First-principles data

- HfZrO₄ (HZO) (#7), aluminum substitutional on zirconium next to a nitrogen substitutional on oxygen, polar orthorhombic phase, Hf and Zr in alternate (001) planes, charge -1, spin 1/2, on the O site with 1 Hf and 2 Zr at a mean 2.11 Å, about C1 symmetry, nucleus: O with 2 Zr at 2.02 to 2.20 Å and 1 Hf at 2.12 Å, 2.7 Å from the atom with the most spin: r²SCAN on HSE06 geometries quadrupole coupling eQVzz/h of ¹⁷O 1.37 MHz, net spin on the atom (in its Voronoi cell) 0.046 electrons
- α-aluminium oxide, ruthenium in an interstitial position, charge 0, spin 1, about S6 symmetry, nucleus: O with 4 Al at 1.86 to 2.13 Å and 1 Ru at 2.22 Å, 2.22 Å from the atom with the most spin, mean of 6 alike: r²SCAN on HSE06 geometries (remark: the ground state is unsure) quadrupole coupling eQVzz/h of ¹⁷O -1.38 MHz, net spin on the atom (in its Voronoi cell) 0.069 electrons
- baddeleyite-type hafnium dioxide, iridium in an interstitial position, charge 0, spin 1/2, about C1 symmetry, nucleus: O with 1 Ir at 2.07 Å and 3 Hf at 2.15 to 2.20 Å, 2.07 Å from the atom with the most spin: r²SCAN on HSE06 geometries (remark: this charge is never the stable one) quadrupole coupling eQVzz/h of ¹⁷O -4.84 MHz, net spin on the atom (in its Voronoi cell) 0.007 electrons
- baddeleyite (zirconium oxide), fluorine substitutional on oxygen next to a nitrogen substitutional on oxygen, charge +1, spin 1/2, on the O site with 3 Zr at a mean 2.09 Å and the O site with 3 Zr at a mean 2.09 Å, about C1 symmetry, nucleus: O with 3 Zr at 2.06 to 2.15 Å, 2.87 Å from the atom with the most spin: HSE06 hybrid DFT (remark: this charge is never the stable one; the sign means little, as η is near 1) quadrupole coupling eQVzz/h of ¹⁷O -0.50 MHz, field-gradient asymmetry η 0.95